1. Mg₃Sc₃CuGe₂ (magnesium scandium copper germanide) (P31m), Pb_{Ge} defect, site fraction 1/6: r2SCAN-L (remark: doubtful: it includes the strain energy of another functional's geometry) substitution energy E_sub 1.2 eV